DFT results

* MgLa2O4 in I4/mmm, tetragonal: rSCAN (remark: doubtful: it includes the strain energy of another functional's geometry) formation energy -3.52 eV atom⁻¹
* CuSnAl in Fmmm: PET-MAD-S 1.6 (machine-learned potential) formation energy 0.12 eV atom⁻¹
* SrPdO2 in P4/mmm, tetragonal: MACE-MPA-0 (machine-learned potential) formation energy -1.72 eV atom⁻¹
* SbBP2 in P3m1, trigonal: LDA formation energy 0.07 eV atom⁻¹
* Ba2AuSbTe4 in Pmmm, orthorhombic: LAK (remark: doubtful: it includes the strain energy of another functional's geometry) formation energy -0.79 eV atom⁻¹
* IrPt3Si4 in I4mm, tetragonal: GGA-PBEsol (remark: doubtful: it includes the strain energy of another functional's geometry) formation energy -0.66 eV atom⁻¹
* ScBN2 in R-3m: rev-vdW-DF2 (remark: doubtful: it includes the strain energy of another functional's geometry) formation energy -0.47 eV atom⁻¹
* K4BiSbO5 in Amm2, orthorhombic: GGA-PBE formation energy -1.32 eV atom⁻¹
* nickel monoaluminide in R-3m, rhombohedral: PET-OMat-S (machine-learned potential) formation energy -0.40 eV atom⁻¹; vs experimental value: NiAl (CsCl type, Pm-3m): formation enthalpy -28.3 kcal/mol (298 K)
* Cs2HgTe in Fm-3m, cubic: GGA-PBEsol formation energy -0.75 eV atom⁻¹
* Sn2CGe in Pmn21, orthorhombic: PBEsol+D3 (remark: doubtful: it includes the strain energy of another functional's geometry) formation energy 0.53 eV atom⁻¹
* CdV2O6 in C2/m: GGA-PBE formation energy -2.12 eV atom⁻¹
* Mg2ZnO3 in Immm, orthorhombic: MACE-MPA-0 (machine-learned potential) formation energy -2.37 eV atom⁻¹
* Al3As2Sb in P3m1: GGA-PBEsol formation energy -0.30 eV atom⁻¹
* ordered Al0.5In0.5Sb in P3m1, trigonal: GGA-PBE (remark: doubtful: it includes the strain energy of another functional's geometry) formation energy 0.05 eV atom⁻¹
* MoNb7N8 in Pmmm: PET-OMAD-S (machine-learned potential) formation energy -1.06 eV atom⁻¹
* P4As in I4/mmm: AM05 formation energy 0.33 eV atom⁻¹
* HfTaSi2 in Cmmm: r²SCAN (remark: doubtful: it includes the strain energy of another functional's geometry) formation energy -0.31 eV atom⁻¹
* VMoBr6 in P-31m: rVV10 formation energy -0.99 eV atom⁻¹
* SrMgCuBi2 in P3m1, trigonal: RPBE formation energy -0.30 eV atom⁻¹
* AlBNP in Cm: PET-OMat-S (machine-learned potential) (remark: doubtful: it includes the strain energy of another functional's geometry) formation energy -0.39 eV atom⁻¹
* MgCuO2 in P3m1, trigonal: GGA-PBEsol formation energy -1.56 eV atom⁻¹
* TiHfCN in R3m, rhombohedral: TPSS (remark: doubtful: it includes the strain energy of another functional's geometry) formation energy -1.46 eV atom⁻¹
* Ag5CdSn2 in Pmm2: r²SCAN formation energy 0.03 eV atom⁻¹